Computed values

When ZnCdAs8 [P-1] is calculated with BEEF-vdW (remark: doubtful: the cell and its end members may not have kept one structure), the enthalpy of mixing ΔH$_{mix}$ from the P21/c end members CdAs$_{4}$ and ZnAs$_{4}$ is 3.425 meV per atom.